Computed values

| crystal | space group | system | method | Q_Bader(Sb), q = +2 [e] | Q_Bader(Sb), q = 0 [e] |
|---|---|---|---|---|---|
| rhombohedral YOF | R-3m | Sb on Y's site | r²SCAN | 3.03 | 2.04 |